First-principles data

| crystal | case | method | remark | result |
|---|---|---|---|---|
| C diffusion along the coincidence interface of Mo(110) with bcc Ta(110) | 9:8 interface supercell, azimuthal rotation 19.5°, misfit strain of 1.1% and 1.1% taken up by Ta | PBEsol | the same calculation in r2SCAN missed its lab check; an idealized interface; an atom of the conductor has entered the other material | substitutional carbon energy relative to the most stable carbon state there 0.80 eV |
| C diffusion along the Σ7 (111) twist grain boundary in fcc Cu | - | RPBE | the same calculation in r2SCAN missed its lab check | substitutional carbon energy relative to the most stable carbon state there 0.82 eV; relative energy of interstitial C, referenced to the most stable C state there 0.00 eV |
| volume diffusion of C in fcc Au | - | r2SCAN | this method missed its lab check | substitutional carbon energy relative to the most stable carbon state there 0.67 eV; relative energy of interstitial C, referenced to the most stable C state there 0.00 eV |